Calculated properties

When the gas-phase dissociative electron attachment e⁻ + SbH2(OiPr) → SbH(OiPr) + H⁻ is calculated with r2SCAN-D4//ωB97X-D3(BJ) (remark: not checked against measurements), the thermochemical threshold energy at 0 K is 1.94 eV.
When orthorhombic NbNiB [Cmcm] (r2SCAN structure, axes c < a < b) is calculated with r2SCAN+SOC + Boltzmann transport with a constant mean free path (remark: not checked against measurements), the transverse orbital magnetoresistance Δρ/ρ (averaged over three axes, with field times mean free path at 100 T nm) is 1.6 %, the transverse orbital magnetoresistance Δρ/ρ (averaged over three axes, with field times mean free path at 1000 T nm) is 47 %, the longitudinal orbital magnetoresistance Δρ/ρ (averaged over three axes, with field times mean free path at 100 T nm) is 0.51 % and the longitudinal orbital magnetoresistance Δρ/ρ (averaged over three axes, with field times mean free path at 1000 T nm) is 11 %.
We ran DD-PBE0 on interstitial H in amorphous In-Ga-Zn oxide (In:Ga:Zn = 3:1:1) (mean over sites) (remark: a learned potential made the glass; not checked against measurements; in r2SCAN it would probably ionise first at some sites) and found that its lowest single-hop barrier (charge -1, H moves among the metals) is 0.76 eV.
We ran scalar-relativistic PBE0 on the isolated neutral Co–Hf diatomic system (lowest electronic state found, classical scattering by the repulsive part of the potential, by centre-of-mass energy) (remark: not checked against measurements) and found that its momentum-transfer cross section (at 100 eV) is 3.83 Å², its momentum-transfer cross section (at 300 eV) is 2.56 Å², its momentum-transfer cross section (at 1000 eV) is 1.52 Å² and its momentum-transfer cross section (at 3000 eV) is 0.851 Å².
We ran rev-vdW-DF2 on the surface reaction CH$_{2}$CCHCH_ads → C$_{2}$H$_{2}$_ads + CH$_{2}$C_ads over Ir(111) (remark: not checked against measurements) and found that its reaction energy (each species adsorbed separately) is -0.28 eV.
We ran HSE06 ΔSCF on r2SCAN+rVV10 geometries on a C atom (bonded to H and 2 C; one of 3 alike) of gaseous tris(acetylacetonato)gallium (Ga(acac)3) (isolated molecule) (remark: its lab check passed, but lacked some of these elements) and found that its core-level C 1s binding energy (from the vacuum level, calibrated to one measured line) is 289.36 eV and its core-level C 1s binding-energy shift (relative to C bonded to 4 H in gaseous CH4) is -1.48 eV.
When SiH$_{3}$I(a) → SiH$_{3}$(a) + I(a) on the Si-terminated (10$\bar{1}$2) face of TaSi$_{2}$ is calculated with r2SCAN+rVV10//rev-vdW-DF2 (remark: the same calculation in rev-vdW-DF2 missed its lab check; it probably has a faster way to split; the saddle is mainly another motion than the bond's breaking), the activation barrier from the adsorbed reactant is 0.13 eV and the energy of the transition state relative to the gas-phase reactant is -0.29 eV.
When an adlayer of CuCp on Cu(111) (1.41 nm² cell) is calculated with rev-vdW-DF2, the work function (0.7 per nm²) is 4.82 eV, the mean Bader charge per adsorbate (0.7 per nm²) is 0.02 e, the work function (1.4 per nm²) is 4.47 eV, the mean Bader charge per adsorbate (1.4 per nm²) is -0.07 e, the work function (2.1 per nm²) is 4.30 eV and the mean Bader charge per adsorbate (2.1 per nm²) is -0.11 e.
We ran harmonic transition-state theory on RPBE//rev-vdW-DF2 on the reaction Ru(EtCp)* → Ru(cyclo[C(CHCH3)CHCHCHCH])* + H* on Ru/Si-terminated CsCl-type RuSi(110) and found that its log10 of the forward rate constant in s⁻¹ (200 °C) is 0.7, its log10 of the forward rate constant in s⁻¹ (300 °C) is 2.8, its log10 of the forward rate constant in s⁻¹ (400 °C) is 4.3 and its log10 of the backward rate constant in s⁻¹ (300 °C, per site at unit coverages) is 10.2.
We ran B2GP-PLYP-D3(BJ)//ωB97X-D3(BJ) on the gas-phase ion-pair formation e⁻ + In(C5Me5)Me2 → In(C5Me5)Me⁺ + CH3⁻ + e⁻ (remark: not checked against measurements) and found that its thermochemical threshold energy at 0 K is 7.81 eV.
When W(CO)$_{6}$ on 2×1-reconstructed Si$_{0.5}$Ge$_{0.5}$(100) with both atoms of each dimer capped by one H (coverage 0.82 per nm², intact) is calculated with RPBE-D3//r2SCAN+rVV10 (remark: not checked against measurements; one random arrangement of the alloy), the adsorption energy (negative if bound) is -0.43 eV.
We ran binary-encounter-Bethe (BEB) theory on Hartree-Fock orbitals with an ωB97M-V threshold on gaseous Be(OH) (name: hydroxoberyllium) (remark: not checked against measurements) and found that its electron-impact ionization rate coefficient (Maxwellian electrons, kT = 2 eV) is 3e-16 m³/s, its electron-impact ionization rate coefficient (Maxwellian electrons, kT = 3 eV) is 1.7e-15 m³/s, its electron-impact ionization rate coefficient (Maxwellian electrons, kT = 5 eV) is 7.8e-15 m³/s and its electron-impact ionization rate coefficient (Maxwellian electrons, kT = 10 eV) is 3.2e-14 m³/s.